| formula | space group | functional | energy relative to the composition-weighted average of Ag₂TiTe₃ and Ag₂SiTe₃ in their Cmc21 forms [meV/atom] |
|---|---|---|---|
| TiAg₄SiTe₆ | Cm, No. 8 | HSE06 | -1.899 |